Calculations on isopropoxodimethylaluminium adsorbed on a full inhibitor layer of acetic acid (bound by AcOH + OH* → C2H3O2* + H2O; 3.4 per nm²), less one molecule per cell, on amorphous SiO2 with 4.1 OH per nm² (1.45 nm² cell) with transition-state theory on rev-vdW-DF2//r2SCAN+rVV10 (remark: not checked against measurements; one patch of a glass that a learned potential made; the slab has a lower form; with estimated vibrations) yield an activation energy for molecular desorption from the Arrhenius equation at 250 °C of 1.20 eV, a log10 of the molecular desorption rate constant in s⁻¹ at 150 °C of 5.9, a log10 of the molecular desorption rate constant in s⁻¹ at 250 °C of 8.6 and a log10 of the molecular desorption rate constant in s⁻¹ at 350 °C of 10.5.